Computed values

According to r2SCAN+rVV10, NbWTe4 [Cm] has an interband ε2 (3 eV) of 12 and an interband ε2 (5 eV) of 12.
According to r2SCAN+rVV10, AuCu3-type LaBi3 has an interband ε2 (0.5 eV) of 28, an interband ε2 (0.75 eV) of 32, an interband ε2 (1 eV) of 44, an interband ε2 (1.25 eV) of 34, an interband ε2 (1.5 eV) of 38 and an interband ε2 (2 eV) of 25.